First-principles data

[MACE-MPA-0 (machine-learned potential)] Rh2LuAs2 (space group P4/nmm, No. 129) (remark: doubtful: it relaxed to a cell whose proportions differ from the given one's by over 8%): minimum optical phonon frequency ω_min at the Γ point (imaginary modes negative) = 44.29 cm⁻¹